TiTaRuCo₅ in Pmm2, No. 25
functional: DFT-r2SCAN
longest center-to-vertex distance in the Ti coordination polyhedron: 2.592 angstrom